Calculated properties

Within rev-vdW-DF2, the elementary step CH2CCHC(CH)O* → CH2CCHCO* + CH* on RuAl(110) with mixed Al/Ru termination is found to have a transition-state C–C bond length for the bond being broken of 1.99 Å, an imaginary frequency of the transition state (magnitude, rigid slab) of 194 cm⁻¹, a net adsorbate charge at the transition state from Bader analysis of -2.21 e and a zero-point energy contribution to the forward activation barrier of -0.08 eV.